1. amorphous form of InGaZnO4, In atom (neighbours O at 2.11, 2.13, 2.19, 2.24 and 2.32 Å; nearest metal Zn at 3.11 Å; 4.28 Å from the defect) at an O vacancy (charge +1; the missing O was bonded to 1 In, 1 Ga and 1 Zn; nearest metals Ga at 1.7 Å, Zn at 2.1 Å, In at 2.4 Å, Zn at 3.0 Å and Ga at 3.5 Å): r²SCAN (remark: not checked against measurements; a learned potential made the glass; this method's Ga and In couplings were 30 to 70% too small in two measured radicals; the isotropic part lacks core polarization; this form is never the stable one in HSE06) isotropic part of the ¹¹⁵In hyperfine tensor 74.2 MHz, ¹¹⁵In A-tensor principal value (smallest by absolute value) 73.2 MHz, second-strongest principal hyperfine coupling to the indium-115 nucleus 73.5 MHz, strongest principal hyperfine coupling to the indium-115 nucleus 76.0 MHz